Calculated properties

* diamond cubic Si, germanium at a substitutional site next to zinc at a substitutional site, charge -1, spin 1/2, about Cs symmetry, nucleus: Si with 4 Si at 2.35 to 2.36 Å, 5.97 Å from the atom with the most spin: r2SCAN on HSE06 geometries (remark: sensitive to the k-mesh) ∫(ρ↑ − ρ↓) dV over the atom's Voronoi cell 0.025 electrons
* 4H-SiC, carbon–silicon divacancy, 4H polytype, charge -1, spin 1/2, on the quasi-cubic site of C and the quasi-cubic site of Si, about Cs symmetry, nucleus: Si with 4 C at 1.78 to 1.91 Å, 3.69 Å from the atom with the most spin, mean of 2 alike: PBEsol on HSE06 geometries (remark: a mean over unlike nuclei or directions) ∫(ρ↑ − ρ↓) dV over the atom's Voronoi cell 0.001 electrons
* zincblende SiGe in F-43m, #216, substitutional carbon impurity at the silicon site next to a hydrogen interstitial, an ordered alloy, charge 0, spin 1/2, about C3v symmetry, nucleus: Ge with 4 Si at 2.39 to 2.40 Å, 3.65 Å from the atom with the most spin, mean of 3 alike: DD-PBE0 on HSE06 geometries ∫(ρ↑ − ρ↓) dV over the atom's Voronoi cell 0.032 electrons
* ZrHfO4 in Pc, #7, substitutional nitrogen impurity at the oxygen site, polar orthorhombic phase, Hf and Zr in alternate (001) planes, charge 0, spin 1/2, on the O site with 2 Hf and 1 Zr at a mean 2.11 Å, about C1 symmetry, nucleus: Hf with 6 O at 2.04 to 2.24 Å and 1 N at 2.18 Å, 2.18 Å from the atom with the most spin: PBEsol on HSE06 geometries (remark: this charge is never the stable one) ∫(ρ↑ − ρ↓) dV over the atom's Voronoi cell -0.004 electrons